[ωB97M-V//ωB97X-D3(BJ)] gaseous Mo(PhEt)⁻, anion of: (ethylbenzene)molybdenum: multiplicity of the most stable spin state = 2
[r²SCAN] amorphous In-Zn oxide (In:Zn = 5:1), In atom (bonded to 5 O; 3.57 Å from the defect) at interstitial H (charge +1; as a hydroxyl; nearest metals In at 2.4 Å, In at 2.5 Å, In at 2.6 Å, In at 2.8 Å and In at 3.3 Å) (remark: not checked against measurements; a learned potential made the glass; without the cell's charged background, about 0.2 eV higher per unit of positive charge; with the core hole its sign may differ): initial-state contribution to the In 1s binding energy shift from the average over In atoms in the defect-free film = 0.10 eV, initial-state In 1s core-level shift (CLS) from the same atom's binding energy in the pristine structure = -0.03 eV
[transition-state theory on PBE0-D3(BJ)] gas-phase reaction Nb(NtBu)(NEt2)3 + H2 → Nb(NtBu)H(NEt2)2 + HNEt2 (remark: not checked against measurements): log10 of the pseudo-first-order rate coefficient (s⁻¹) at 200 °C under 100 Pa of the co-reactant = -8.1, log10 of the pseudo-first-order rate coefficient (s⁻¹) at 300 °C under 100 Pa of the co-reactant = -6.1, log10 of the pseudo-first-order rate coefficient (s⁻¹) at 400 °C under 100 Pa of the co-reactant = -4.7
[BEEF-vdW on rev-vdW-DF2 geometries] pristine (110) facet of W, ordered monolayer of the amine C12H27N (R-NH2 → RNH2*, R = dodecyl), 1-molecule cell, 4.72 molecules/nm² (remark: this kind of calculation missed its lab check; such changes were mostly too negative): WF shift vs. uncoated substrate = -2.94 eV